DFT results

Q: What does rev-vdW-DF2 give for AlEt3 adsorbed on bare Mo(110) (coverage 0.89 per nm², reacted: split into AlC4H10 (on Mo) and C2H5 (on Mo), 1 Al-C bond opened) (remark: the same calculation in r2SCAN+rVV10 missed its lab check; counts from the monomer, though the vapour can be largely dimers; other products may be lower)?
A: The reactive adsorption energy E<sub>ads</sub> vs. gas-phase adsorbate (more negative = stronger binding) is -2.77 eV.

Q: What does rev-vdW-DF2 give for MoOCl<sub>4</sub> on clean RuAl(110) (coverage 1.00 per nm², reacted: split into MoOCl3 (on Al and Ru) and Cl (on Al and Ru), 1 Mo-Cl bond opened) (remark: the same calculation in r2SCAN+rVV10 missed its lab check; other products may be lower)?
A: The reactive adsorption energy E<sub>ads</sub> vs. gas-phase adsorbate (more negative = stronger binding) is -4.67 eV.

Q: What does rev-vdW-DF2//r2SCAN+rVV10 give for F2 adsorbed on β-Si3N4(0001) with 6.0 NH2 and 6.0 NH per nm² (coverage 0.67 per nm², reacted: split into NH2F (with NH2 from the surface, unbound) and F (on Si), 1 F-F bond opened) (remark: not checked against measurements)?
A: The reactive adsorption energy E<sub>ads</sub> vs. gas-phase adsorbate (more negative = stronger binding) is -3.92 eV.

Q: What does rev-vdW-DF2 give for Cl2 adsorbed on TiN(111), with a full layer of O in the places of the next N (coverage 1.08 per nm², reacted: split into 2 × Cl (on Ti), 1 Cl-Cl bond opened) (remark: not checked against measurements; an idealized termination; other products may be lower)?
A: The reactive adsorption energy E<sub>ads</sub> vs. gas-phase adsorbate (more negative = stronger binding) is -3.07 eV.

Task: estimate the RPBE-D3//r2SCAN+rVV10 result for B<sub>2</sub>H<sub>6</sub> on an a-Al<sub>2</sub>O<sub>3</sub> surface with an OH density of 7.2 nm⁻² (coverage 0.90 per nm², reacted: 1 of its B on 1 O, rearranged, and in the adsorbate 1 B-H bond opened) (remark: not checked against measurements; one small patch, and a learned potential made the glass; the surface is metastable, as it has a lower form; other products may be lower).
Answer: reactive adsorption energy E<sub>ads</sub> vs. gas-phase adsorbate (more negative = stronger binding) -0.88 eV

Q: What does HSE06-D3//r2SCAN+rVV10 give for MoO<sub>2</sub>Cl<sub>2</sub> on an unpassivated rutile SnO<sub>2</sub>(110) surface (coverage 0.78 per nm², reacted: split into MoO2Cl (on O and Sn) and Cl (on Sn), 1 Mo-Cl bond opened) (remark: not checked against measurements; depends on the slab's thickness; other products may be lower)?
A: The reactive adsorption energy E<sub>ads</sub> vs. gas-phase adsorbate (more negative = stronger binding) is -3.41 eV.

Q: What does RPBE-D3//r2SCAN+rVV10 give for SiH3(NMe2) adsorbed on bare AlN(10-10) (coverage 1.08 per nm², reacted: split into SiC2H8N (on Al and N) and H (on Al), 1 Si-H bond opened) (remark: not checked against measurements; other products may be lower)?
A: The reactive adsorption energy E<sub>ads</sub> vs. gas-phase adsorbate (more negative = stronger binding) is -3.64 eV.

Q: What does RPBE-D3//r2SCAN+rVV10 give for ZrCl<sub>4</sub> on am-SiO<sub>2</sub> with a surface Si-CH<sub>3</sub> concentration of 4.1×10¹⁴ cm⁻² (coverage 0.69 per nm², reacted: split into ZrCl3 (on O) and Cl (on Si), 1 Zr-Cl bond opened) (remark: not checked against measurements; one small patch, and a learned potential made the glass; other products may be lower)?
A: The reactive adsorption energy E<sub>ads</sub> vs. gas-phase adsorbate (more negative = stronger binding) is -1.47 eV.

Task: estimate the ωB97M-V//r2SCAN+rVV10 result for AlCl3 on the unpassivated (111) face of bixbyite-phase Y2O3 (coverage 0.52 per nm², reacted: split into AlCl2 (on O and Y) and Cl (on Y), 1 Al-Cl bond opened) (remark: not checked against measurements; counts from the monomer, though the vapour can be largely dimers; other products may be lower).
Answer: reactive adsorption energy E<sub>ads</sub> vs. gas-phase adsorbate (more negative = stronger binding) -4.64 eV

Q: What does RPBE-D3//r2SCAN+rVV10 give for Si(OEt)4 adsorbed on bare amorphous InGaZnO4 (coverage 0.86 per nm², reacted: split into SiC6H15O3 (on O and Zn) and C2H5O (on Zn), 1 Si-O bond opened) (remark: not checked against measurements; one small patch, and a learned potential made the glass; other products may be lower)?
A: The reactive adsorption energy E<sub>ads</sub> vs. gas-phase adsorbate (more negative = stronger binding) is -2.53 eV.

Q: What does rev-vdW-DF2//r2SCAN+rVV10 give for CF<sub>2</sub> on Si<sub>0.5</sub>Ge<sub>0.5</sub>(100) whose Si–Ge dimers carry OH on Si and H on Ge, alternating sides along the row (coverage 0.82 per nm², reacted: its C on 1 Ge and 1 Si, inserted into a surface bond, and in the surface 1 Ge-Si bond opened) (remark: not checked against measurements; one random arrangement of the alloy; other products may be lower)?
A: The reactive adsorption energy E<sub>ads</sub> vs. gas-phase adsorbate (more negative = stronger binding) is -2.41 eV.

Task: estimate the HSE06-D3//r2SCAN+rVV10 result for Zr(NMe2)4 adsorbed on Si(100)-(2×1), with one OH and one H on each dimer, and every OH on the same side of the row (coverage 0.85 per nm², reacted: ZrC8H25N4 (with H from the surface, on O)) (remark: not checked against measurements; other products may be lower).
Answer: reactive adsorption energy E<sub>ads</sub> vs. gas-phase adsorbate (more negative = stronger binding) -2.83 eV

Q: What does rev-vdW-DF2//r2SCAN+rVV10 give for H<sub>2</sub>O on bare TiO<sub>2</sub> anatase (001) (coverage 0.78 per nm², reacted: split into OH (on Ti) and H (on O), 1 O-H bond opened) (remark: not checked against measurements; the real surface's reconstruction is left out)?
A: The reactive adsorption energy E<sub>ads</sub> vs. gas-phase adsorbate (more negative = stronger binding) is -1.90 eV.

Task: estimate the rev-vdW-DF2 result for HCl adsorbed on Ir(111)-(2×2)-O with 0.25 ML O in fcc hollows (coverage 0.98 per nm², reacted: split into Cl (on Ir) and H (on Ir), 1 Cl-H bond opened) (remark: not checked against measurements; other products may be lower).
Answer: reactive adsorption energy E<sub>ads</sub> vs. gas-phase adsorbate (more negative = stronger binding) -1.19 eV

Task: estimate the r2SCAN+rVV10 result for AlMe3 adsorbed on hydroxylated β-Ga2O3(010), with 5.8 terminal OH and 5.8 bridging OH per nm² (coverage 0.73 per nm², reacted: split into AlC2H6 (on O) and CH3 (on Ga), 1 Al-C bond opened) (remark: not checked against measurements; counts from the monomer, though the vapour can be largely dimers; other products may be lower).
Answer: reactive adsorption energy E<sub>ads</sub> vs. gas-phase adsorbate (more negative = stronger binding) -2.62 eV

Q: What does rev-vdW-DF2 give for HCl on clean IrO<sub>2</sub>(110) (coverage 0.83 per nm², reacted: split into Cl (on Ir) and H (on O), 1 Cl-H bond opened) (remark: the same calculation in r2SCAN+rVV10 missed its lab check; the thin slab distorts; other products may be lower)?
A: The reactive adsorption energy E<sub>ads</sub> vs. gas-phase adsorbate (more negative = stronger binding) is -2.67 eV.

Task: estimate the r2SCAN+rVV10 result for HfCp(NMe2)3 adsorbed on Ge(100)-(2×1), with one Cl on each dimer atom (coverage 0.78 per nm², reacted: split into HfC9H17N2Cl (with Cl from the surface, unbound) and C2H6N (on Ge), 1 Hf-N bond opened) (remark: not checked against measurements; other products may be lower).
Answer: reactive adsorption energy E<sub>ads</sub> vs. gas-phase adsorbate (more negative = stronger binding) -1.46 eV

Task: estimate the ωB97M-V//r2SCAN+rVV10 result for trisilylamine adsorbed on fluorinated monoclinic HfO2(001), with 7.6 bridging F per nm² (coverage 0.95 per nm², reacted: split into Si2NH6 (on Hf) and SiH3 (on O), 1 Si-N bond opened) (remark: not checked against measurements; one of several forms of this termination; the surface is metastable, as it has a lower form; other products may be lower).
Answer: reactive adsorption energy E<sub>ads</sub> vs. gas-phase adsorbate (more negative = stronger binding) -1.42 eV

Task: estimate the rev-vdW-DF2 result for B<sub>2</sub>H<sub>6</sub> on clean NiAl(110) (coverage 1.08 per nm², reacted: split into B2H5 (on Al and Ni) and H (on Ni), 2 B-H bonds opened) (remark: the same calculation in r2SCAN+rVV10 missed its lab check; other products may be lower).
Answer: reactive adsorption energy E<sub>ads</sub> vs. gas-phase adsorbate (more negative = stronger binding) -1.30 eV

Q: What does r2SCAN+rVV10 give for HfI4 adsorbed on bare CoSi2(111), ending in a Si-Co-Si trilayer (coverage 0.91 per nm², reacted: split into HfI3 (on Co and Si) and I (on Co and Si), 1 Hf-I bond opened) (remark: not checked against measurements; other products may be lower)?
A: The reactive adsorption energy E<sub>ads</sub> vs. gas-phase adsorbate (more negative = stronger binding) is -2.88 eV.

Task: estimate the rev-vdW-DF2 result for SnBr<sub>4</sub> on the bare copper (111) surface (coverage 1.14 per nm², reacted: split into SnBr2 (on Cu) and 2 × Br (on Cu), 2 Br-Sn bonds opened) (remark: the same calculation in r2SCAN+rVV10 missed its lab check).
Answer: reactive adsorption energy E<sub>ads</sub> vs. gas-phase adsorbate (more negative = stronger binding) -3.78 eV

Task: estimate the r2SCAN+rVV10 result for NF<sub>3</sub> precursor or reactant on an unpassivated monoclinic ZrO<sub>2</sub>(-111) surface (coverage 0.75 per nm², reacted: split into NO (with O from the surface, unbound) and 3 × F (on Zr), 3 F-N bonds opened) (remark: not checked against measurements; other products may be lower).
Answer: reactive adsorption energy E<sub>ads</sub> vs. gas-phase adsorbate (more negative = stronger binding) -6.00 eV

Q: What does r2SCAN+rVV10 give for Si2Cl6 adsorbed on Ru(0001), with a quarter layer of O in hcp hollows (2×2) (coverage 0.99 per nm², reacted: split into Si2Cl4 (on O and Ru) and 2 × Cl (on Ru), 2 Si-Cl bonds opened) (remark: not checked against measurements; other products may be lower)?
A: The reactive adsorption energy E<sub>ads</sub> vs. gas-phase adsorbate (more negative = stronger binding) is -4.05 eV.

Q: What does RPBE-D3//r2SCAN+rVV10 give for HCl adsorbed on fluorinated hexagonal La2O3(0001), with 15.0 F per nm² (coverage 0.83 per nm², reacted: split into Cl (on La) and H (on F), 1 Cl-H bond opened) (remark: not checked against measurements; one of several forms of this termination; the surface is metastable, as it has a lower form; other products may be lower)?
A: The reactive adsorption energy E<sub>ads</sub> vs. gas-phase adsorbate (more negative = stronger binding) is -0.35 eV.